DFT results

LDA on r2SCAN+rVV10 geometries gives a freestanding ZrO$_{2}$ membrane with (-111) faces and 6 cation layers, derived from the monoclinic P21/c polymorph (bare, doped with 1 Ti for Zr per 44 Å² cell, dopants in the middle layers) (remark: not checked against measurements) a solution energy (taking up rutile TiO2 and giving off monoclinic ZrO2) of 0.405 eV per Ti and a magnitude of the change on doping in the vacuum-level step of 0.08 eV.
one-shot HSE06 on r2SCAN+rVV10 orbitals and geometries gives a freestanding Hf$_{0.5}$Zr$_{0.5}$O$_{2}$ membrane with (-111) faces and 6 cation layers, derived from the monoclinic P21/c polymorph (Hf and Zr in alternate planes, bare, doped with 1 Ti for Hf per 44 Å² cell, dopants in the outermost cation layer) (remark: not checked against measurements) a solution energy (taking up rutile TiO2 and giving off monoclinic HfO2) of 0.114 eV per Ti.
r2SCAN on r2SCAN+rVV10 geometries gives a free-standing (100) film of 6 cation layers cut from polar orthorhombic (Pca21) HfO2 (polar axis c, 1×2 cell, bare, doped with 1 Ti for Hf per 51 Å² cell, dopants in the middle layers) (remark: not checked against measurements; the doped film is only metastable) a solution energy (taking up rutile TiO2 and giving off monoclinic HfO2) of 0.071 eV per Ti and a magnitude of the change on doping in the vacuum-level step of 0.10 eV.